Simulation summary

r2SCAN+U predicts that F5MoZn [P21/c] has a shear modulus of 19.3 GPa, a Young's modulus of 42.9 GPa, a Poisson ratio of 0.11, a density of 4.46 g/cm³, a hydrostatic bulk modulus of 13.9 GPa and a universal anisotropy index of 2.9.
r2SCAN predicts that Cd2Na3PaS6 [C2/m] has an electrons per atom (filled shells, Cd 4d) of 10, a band centre from the valence band top (filled shells, Cd 4d) of -7.50 eV, an electrons per atom (filled shells, Pa 6d) of 2.7, an electrons per atom (filled shells, Pa 5f) of 1.7, a band centre from the valence band top (filled shells, Pa 5f) of -1.14 eV and an electrons per atom (filled shells, S 3p) of 4.9.
r2SCAN+rVV10 gives AgCl6Cu2 [P-1] a magnetic moment of 0.3 μB per atom.
r2SCAN gives CSc4SeTe2 [P2/m] a colour CIELAB (L*) of 63, a colour CIELAB (a*) of -1, a colour CIELAB (b*) of -2 and a colour CIELAB (C*) of 2.
r2SCAN predicts that As4La3Ni2Rh2 [P-3m1] has a shear modulus of 45.4 GPa, a Young's modulus of 120 GPa, a Poisson ratio of 0.32, a density of 7.68 g/cm³, a hydrostatic bulk modulus of 110 GPa and a universal anisotropy index of 0.34.
r2SCAN predicts that Ru2V3W [P4/mmm] has an electrons per atom (filled shells, V 3d) of 3.8, a band centre from the Fermi level (filled shells, V 3d) of -2.57 eV, an electrons per atom (filled shells, W 5d) of 5.1, a band centre from the Fermi level (filled shells, W 5d) of -2.78 eV, an electrons per atom (filled shells, Ru 4d) of 7.3 and a band centre from the Fermi level (filled shells, Ru 4d) of -3.47 eV.
r2SCAN+rVV10 gives LaSnOSe2 [P4/nmm] a field gradient Vzz (O) of 1.24 ×10²¹ V/m², a field gradient's asymmetry (O) of 0.00, a quadrupole coupling size (O) of 0.765 MHz and a highest NQR line (O) of 0.230 MHz.
r2SCAN predicts that Hf2Rh3Zr [P4/mmm] has a field gradient Vzz (Hf) of 1.24 ×10²¹ V/m², a field gradient's asymmetry (Hf) of 0.00, a quadrupole coupling size (Hf) of 101 MHz, a highest NQR line (Hf) of 21.7 MHz, a field gradient Vzz (Zr) of -5.17 ×10²¹ V/m² and a field gradient's asymmetry (Zr) of 0.00.
HSE06 gives Br2Cl6K2Mn3 [R-3m] a calculated least direct gap of 4.77 eV.
r2SCAN predicts that F6KRb2Ru [C2/m] has a formation energy of -2.6 eV per atom.
r2SCAN+rVV10 gives Rb3S6Sr2U [C2/m] a sizes of spin moments (with spin-orbit coupling, U) of 1.10 μB and a net spin moment (with spin-orbit coupling) of 0.93 μB per formula unit.
r2SCAN gives La2Pd3Al9 [Cmcm] an absorption of a small sphere in water (400 to 700 nm) of 11 μm²/μm³ and an absorption of a small sphere in water (700 to 1350 nm) of 3.3 μm²/μm³.